transition-state theory with Eckart tunneling on ωB97M-V//ωB97X-D3(BJ) run on gas-phase formation of Ni(CH₂CHCH₂)Cl and Al(CH₂CHCH₂)Cl₂ from Ni(CH₂CHCH₂)₂ and AlCl₃ via ligand exchange (remark: not checked against measurements; in ωB97M-V at 300 °C it's limited by the products' separation, so only an upper bound; a lower saddle may exist; overstated, as the saddle lies below the reactants) finished: log10 of the reaction probability per collision (100 °C, high-pressure limit) = -12.8, log10 of the reaction probability per collision (200 °C, high-pressure limit) = -9.6, log10 of the reaction probability per collision (300 °C, high-pressure limit) = -7.6, log10 of the reaction probability per collision (400 °C, high-pressure limit) = -6.1
RPA@PBEsol//r²SCAN+rVV10 run on BCl₃ adsorbed on silicon (100)-(2×1) with one OH and one H on every dimer, the OH groups lined up on the same side of the row, 0.85 intact molecules per nm² (remark: not checked against measurements; at best metastable, as a reacted form is lower in r2SCAN+rVV10) finished: adsorption energy (negative if bound) = -0.93 eV